- GeSi₆C [Amm2], uniaxial strain ∥ [001]: -0.75%: MVS density of states within about 0.2 eV of the Fermi energy 0.056 states/eV per atom
- Mg₃PN₃ [P6₃/mmc]: r²SCAN-L V/N 13 A^3/atom
- MgPbMn₂Te₄ [R3m]: DFT (PBEsol) (remark: not the ground state) V/N 34 A^3/atom
- Co2MnGa [P4/mmm], started as P4/mmm (form 2): DFT (PBEsol) single-crystal elastic constant C12 88.22 GPa, single-crystal elastic constant C13 183.3 GPa, single-crystal elastic constant C33 280.3 GPa, single-crystal elastic constant C44 155.3 GPa, maximum atom-resolved spin moment 2.788 μ_B, energy relative to the P4/mmm (form 1) phase -23.11 meV/atom; vs experiment: Co2MnGa (L21, Fm-3m): ordered moment 3 μB (for Mn)
- TiIr [Pmma]: DFT-LDA density of states within about 0.4 eV of the Fermi energy 0.832 states/eV per atom
- vacancy-ordered double perovskite Cs₂PtCl₆, uniaxial strain ∥ [110]: +0.8%: GLLB-SC (remark: doubtful) hole eff. mass (directional harmonic avg.) 4.458 m_0
- TiZr₂N [Immm]: DFT-LDA density of states within about 0.2 eV of the Fermi energy 0.809 states/eV per atom, Fermi velocity averaged over the Fermi surface 2.807 10⁵ m/s
- EuCa₆ [R3̄], +2.4% biaxial strain parallel to (0001): HSE06 hybrid DFT spin polarisation of the electronic states near the Fermi level 11.63 %, maximum atom-resolved spin moment 7.319 μ_B